{"compound": "zirconium", "space_group": "P63/mmc, no. 194", "system": "Ir hopping between interstitial positions", "method": "r2SCAN meta-GGA", "magnetic moment of Ir (in the lowest state) [μB]": 0, "relaxation volume (in the lowest state) [Å³]": 20.9, "shortest Ir-Zr distance (in the lowest state) [Å]": 2.54}